cinnabar-type HgSe [#154], copper atom occupying a mercury lattice site, 1 in 12 by r2SCAN => lattice constant c 9.879 Å, mean distance from the doped site to its 2 nearest neighbours 2.394 Å, change in volume per atom -4.740 %
rhombohedral Sb2Se2Te [#160], mercury atom occupying an antimony lattice site (next to 3 Se and 3 Te), 1 in 14 by rVV10 (remark: doubtful) => lattice constant c 29.29 Å
monoclinic Ni2PdSn4 [#12] by r2SCAN => lattice constant c 9.244 Å, density 8.691 g/cm³, mean distance to the nearest neighbour 2.618 Å, mean distance from Pd to its 8 nearest neighbours 2.739 Å
tetragonal NiAl2O4 [#141], lead atom occupying an aluminum lattice site, 1 in 8 by PBEsol => lattice constant c 8.157 Å, mean distance from the doped site to its 6 nearest neighbours 2.180 Å, change in volume per atom 5.386 %
Ba4As [I4/m], Eu substituting for Ba, 1 in 20 by PBEsol => lattice constant c 4.115 Å, mean distance from the doped site to its 4 nearest neighbours 3.314 Å, change in volume per atom -1.666 %
Zr3O [R-3c], W substituting for Zr, 16.7% W by r2SCAN => lattice constant c 15.42 Å, mean distance from the doped site to its 2 nearest neighbours 2.138 Å, change in volume per atom -5.575 %
triclinic PbSi4Ge4C [#1] by PBEsol => lattice constant c 10.27 Å, density 5.122 g/cm³, mean distance to the nearest neighbour 2.243 Å, mean distance from Pb to its nearest neighbour 2.343 Å
rhombohedral Bi6MoO12 [#148], sulfur atom occupying an oxygen lattice site (next to 2 Bi), 4.17% S by HSE06 => lattice constant c 9.411 Å, mean distance from the doped site to its 2 nearest neighbours 2.633 Å, change in volume per atom 9.700 %
monoclinic TlGaO2 [#12], germanium atom occupying a gallium lattice site, 1 in 6 by r2SCAN (remark: doubtful) => lattice constant c 8.362 Å, change in volume per atom -4.378 %
CuSbF6 [P-31c] by r2SCAN => lattice constant c 9.753 Å
hexagonal ZrV2 [#194], molybdenum atom occupying a vanadium lattice site (site 2 of 2), 1 in 24 by r2SCAN => lattice constant c 8.355 Å, mean distance from the doped site to its 6 nearest neighbours 2.620 Å, change in volume per atom 0.559 %
Pb4SnSe2Te3 [Fmm2], Bi substituting for Pb (site 3 of 4), 1 in 12 by r2SCAN => lattice constant c 32.04 Å, change in volume per atom 0.552 %
tetragonal Sr2Pd3CuZn4 [#115], aluminum atom occupying a zinc lattice site (site 1 of 3), 12.5% Al by r2SCAN (remark: doubtful) => lattice constant c 10.37 Å
ZnTaVO6 [Cm] by r2SCAN (remark: doubtful) => lattice constant c 6.507 Å, β of the conventional cell 113.3 °
rhombohedral BiRhF6 [#148], platinum atom occupying a rhodium lattice site, 1 in 4 by r2SCAN => lattice constant c 15.10 Å, mean distance from the doped site to its 6 nearest neighbours 2.062 Å, change in volume per atom 0.860 %
tetragonal PuNTe [#129], antimony atom occupying a tellurium lattice site, 25% Sb by rVV10 (remark: doubtful) => lattice constant c 7.692 Å
rhombohedral YC3O6H3 [#160], bromine atom occupying an oxygen lattice site (2-fold site), 1 in 12 by r2SCAN => lattice constant c 4.092 Å, mean distance from the doped site to its nearest neighbour 1.893 Å, change in volume per atom 9.852 %
PbSnSe2 [R-3m], Cl substituting for Se (next to 6 Pb), 1 in 16 by r2SCAN (remark: doubtful) => lattice constant c 42.36 Å
tetragonal SnS2 [#141], calcium atom occupying a tin lattice site, 1 in 8 by PBEsol => lattice constant c 10.68 Å, mean distance from the doped site to its 6 nearest neighbours 2.806 Å, change in volume per atom 3.575 %
monoclinic NiN2S2 [#12], phosphorus atom occupying a sulfur lattice site, 12.5% P by r²SCAN+D3(BJ) (remark: doubtful) => lattice constant c 9.330 Å, change in volume per atom 0.567 %
scheelite-type BaWO4, selenium atom occupying an oxygen lattice site, 12.5% Se by HSE06 => lattice constant c 13.94 Å, mean distance from the doped site to its nearest neighbour 2.332 Å, change in volume per atom 17.14 %
Bi2O2Se [I4/mmm], C substituting for Se, 1 in 5 by HSE06 => lattice constant c 12.54 Å, mean distance from the doped site to its 20 nearest neighbours 3.638 Å, change in volume per atom 6.498 %
t-Se, substitutional molybdenum, 5.56% Mo by r²SCAN+rVV10 => lattice constant c 5.017 Å, mean distance from the doped site to its 2 nearest neighbours 2.466 Å, change in volume per atom -6.764 %
Sn2S2TeSe [Pmc21] by r²SCAN+D3(BJ) (remark: doubtful: two programs disagree under rev-vdW-DF2) => lattice constant c 12.66 Å